Q: What does G0W0@ωB97X-D3(BJ)//ωB97X-D3(BJ) give for gaseous CoCl2Br (name: bromodichlorocobalt) (remark: not checked against measurements)?
A: The electron binding energy of occupied level 19, numbered downward from the highest with degenerate levels taken together is 16.2 eV, the electron binding energy of occupied level 20, numbered downward from the highest with degenerate levels taken together is 16.5 eV, the electron binding energy of occupied level 21, numbered downward from the highest with degenerate levels taken together is 24.2 eV, the electron binding energy of occupied level 22, numbered downward from the highest with degenerate levels taken together is 24.7 eV, the electron binding energy of occupied level 23, numbered downward from the highest with degenerate levels taken together is 25.0 eV and the electron binding energy of occupied level 24, numbered downward from the highest with degenerate levels taken together is 25.4 eV.

Task: estimate the G0W0@ωB97X-D3(BJ)//ωB97X-D3(BJ) result for gaseous CuCl(py) (name: chloro(pyridine)copper) (remark: not checked against measurements).
Answer: electron binding energy of occupied level 19, numbered downward from the highest with degenerate levels taken together 25.5 eV, electron binding energy of occupied level 20, numbered downward from the highest with degenerate levels taken together 26.5 eV and electron binding energy of occupied level 21, numbered downward from the highest with degenerate levels taken together 30.6 eV